WC(10-10) grown on Co2B(101) | r2SCAN+rVV10 | W_sep: 4.68 J m⁻² | shortest nearest-neighbour distance across the interface: 1.65 Å | work function difference (WC minus Co2B): 1.04 eV
GaP(110)/Bi2O2Se(103) junction | r2SCAN+rVV10 with HSE06 band edges | valence-band offset (GaP minus Bi2O2Se): 0.48 eV
AlAs(110) grown on LaFeO3(100) | r2SCAN+rVV10 | W_sep: 1.88 J m⁻² | shortest nearest-neighbour distance across the interface: 1.81 Å | interface dipole: 1.65 eV
ZrRh3/GaAs(001) Schottky contact | r²SCAN | interfacial energy γ: 0.21 J m⁻²
AgGaS2(110)/ZnSiAs2(110) junction, lattice match 2 | HSE06 (remark: this method missed its lab check) | valence-band offset (AgGaS2 minus ZnSiAs2): -0.88 eV | conduction-band offset (AgGaS2 minus ZnSiAs2): -0.29 eV
In(001) grown on Ag2ZnSiS4(010) | r2SCAN+rVV10 (remark: this method failed a lab check: work of separation) | W_sep: 0.54 J m⁻²
WN(10-10)/KGa3(112) | r2SCAN+rVV10 with HSE06 band edges (remark: this method failed a lab check: a barrier's change between two metals on one substrate) | Φ_Bn: 0.41 eV | Φ_Bp: 0.11 eV
Sn_Si at the TiSi(001)/Si(111) interface, 1.95×10¹⁴ per cm² | r²SCAN (remark: an idealized interface; this method failed its lab check) | Schottky barrier height for electrons, φ_Bn: 0.19 eV | p-type SBH: 0.58 eV